Simulation summary

* BaO (P63/m): r2SCAN+rVV10 nearest neighbours (Ba–O) 2.56 Å
* Hf-Fe-Rh-Sn compound HfFeRhSn (F-43m): r2SCAN nearest neighbours (Fe–Sn) 2.76 Å, nearest neighbours (Hf–Fe) 2.76 Å, nearest neighbours (Hf–Rh) 2.76 Å
* COSCl2 (P2_1/c): r2SCAN+rVV10 nearest neighbours (C–O) 1.18 Å, nearest neighbours (C–S) 1.74 Å, nearest neighbours (C–Cl) 1.79 Å, nearest neighbours (S–Cl) 2.01 Å
* Ba-Y-Mg compound BaYMg6 (P-6m2): r2SCAN nearest neighbours (Mg–Mg) 3.18 Å, nearest neighbours (Y–Mg) 3.36 Å, nearest neighbours (Ba–Mg) 3.46 Å
* barium palladium germanide BaPd2Ge (Cmcm): r2SCAN nearest neighbours (Pd–Ge) 2.56 Å, nearest neighbours (Ba–Pd) 3.30 Å
* ordered CsCeSe0.5S1.5 (P3m1): r2SCAN+rVV10 nearest neighbours (Ce–S) 2.88 Å, nearest neighbours (Ce–Se) 2.98 Å, nearest neighbours (Cs–S) 3.51 Å
* Hf3RuIr2 (Cmmm): r2SCAN nearest neighbours (Hf–Ru) 2.80 Å, nearest neighbours (Hf–Ir) 2.81 Å
* SrNiHfS3 (P21/m): r2SCAN nearest neighbours (Ni–S) 2.24 Å, nearest neighbours (Hf–S) 2.44 Å, nearest neighbours (Sr–S) 2.97 Å
* ScHfNi10 (Pmmm): r2SCAN nearest neighbours (Ni–Ni) 2.32 Å, nearest neighbours (Hf–Ni) 2.70 Å, nearest neighbours (Sc–Ni) 2.71 Å
* La-Cu-Ga compound La6Cu5Ga (Cmmm): r2SCAN nearest neighbours (La–Cu) 3.08 Å, nearest neighbours (La–Ga) 3.22 Å
* beryllium indium selenide BeIn2Se4 (I-42m): r2SCAN+rVV10 nearest neighbours (Be–Se) 2.25 Å, nearest neighbours (In–Se) 2.59 Å
* Sc-Ni-Ir-Zn compound Sc4Ni2IrZn (R-3m): r2SCAN nearest neighbours (Sc–Ir) 2.73 Å, nearest neighbours (Sc–Ni) 2.74 Å, nearest neighbours (Sc–Zn) 2.80 Å
* Ag6I5Cl (P3m1): r2SCAN+rVV10 nearest neighbours (Ag–Cl) 2.60 Å, nearest neighbours (Ag–I) 2.83 Å
* ordered Ba1.5Ca0.5Au (C2/m): r2SCAN nearest neighbours (Ca–Au) 3.05 Å, nearest neighbours (Ba–Au) 3.28 Å
* magnesium bismuth antimonide Mg3BiSb (P3m1): r2SCAN+rVV10 nearest neighbours (Mg–Sb) 2.84 Å, nearest neighbours (Mg–Bi) 2.87 Å
* tungsten ruthenium boride W2Ru6B (Fm-3m): r2SCAN nearest neighbours (Ru–B) 2.02 Å, nearest neighbours (W–Ru) 2.77 Å
* Mo-Pd-Cu compound MoPd4Cu (Pmmm): r2SCAN nearest neighbours (Pd–Pd) 2.67 Å, nearest neighbours (Pd–Cu) 2.69 Å, nearest neighbours (Mo–Pd) 2.70 Å
* barium zinc gallium germanide Ba2Zn3GaGe4 (P-4m2): r2SCAN nearest neighbours (Zn–Ge) 2.58 Å, nearest neighbours (Ga–Ge) 2.66 Å, nearest neighbours (Ba–Ge) 3.46 Å
* Bi24B2O39 (P1): r2SCAN nearest neighbours (B–O) 1.48 Å, nearest neighbours (Bi–O) 2.07 Å
* Ba-Ca-Rh compound BaCa3Rh (Imm2): r2SCAN nearest neighbours (Ca–Rh) 2.80 Å, nearest neighbours (Ba–Rh) 2.87 Å
* Ca-Pt-Sn compound Ca3Pt2Sn7 (Cmmm): r2SCAN nearest neighbours (Pt–Sn) 2.58 Å, nearest neighbours (Ca–Sn) 3.28 Å
* zirconium iron germanide Zr3Fe4Ge2 (P-62m): r2SCAN nearest neighbours (Fe–Fe) 2.45 Å, nearest neighbours (Fe–Ge) 2.62 Å, nearest neighbours (Zr–Ge) 2.75 Å
* SrZrSi3O9 (P-6c2): r2SCAN nearest neighbours (Si–O) 1.61 Å, nearest neighbours (Zr–O) 2.09 Å, nearest neighbours (Sr–O) 2.64 Å
* Sc-Ni-In compound Sc3Ni3In (Cmcm): r2SCAN nearest neighbours (Ni–Ni) 2.30 Å, nearest neighbours (Sc–Ni) 2.55 Å, nearest neighbours (Ni–In) 2.61 Å
* Y-Mg-Au compound Y3MgAu4 (R-3m): r2SCAN nearest neighbours (Y–Au) 2.98 Å, nearest neighbours (Mg–Au) 3.07 Å
* Y-Zr-Al compound YZr5Al3 (P6_3/mcm): r2SCAN nearest neighbours (Zr–Al) 2.79 Å, nearest neighbours (Y–Y) 3.01 Å, nearest neighbours (Zr–Zr) 3.01 Å
* (SOF3)(AsF6) (Pnma): r2SCAN+rVV10 nearest neighbours (S–O) 1.38 Å, nearest neighbours (S–F) 1.48 Å, nearest neighbours (As–F) 1.73 Å
* Sc-Pd-Ga compound ScPdGa3 (Pm-3m): r2SCAN nearest neighbours (Pd–Ga) 2.63 Å, nearest neighbours (Ga–Ga) 2.76 Å, nearest neighbours (Sc–Ga) 2.85 Å
* C7H10FN3O3S (P-1): r2SCAN+rVV10 nearest neighbours (H–N) 1.01 Å, nearest neighbours (C–H) 1.08 Å, nearest neighbours (C–N) 1.33 Å, nearest neighbours (C–F) 1.35 Å, nearest neighbours (C–C) 1.38 Å, nearest neighbours (O–S) 1.46 Å
* V-Cr compound VCr7 (I4/mmm): r2SCAN nearest neighbours (Cr–Cr) 2.56 Å, nearest neighbours (V–Cr) 2.56 Å
* LiBiMnF6 (P-31c): r2SCAN+U nearest neighbours (Li–F) 2.03 Å, nearest neighbours (Mn–F) 2.11 Å, nearest neighbours (Bi–F) 2.29 Å
* cesium promethium uranium selenide Cs2PmUSe4 (P2/m): r2SCAN+rVV10 nearest neighbours (Pm–Se) 2.96 Å, nearest neighbours (U–Se) 2.97 Å, nearest neighbours (Cs–Se) 3.59 Å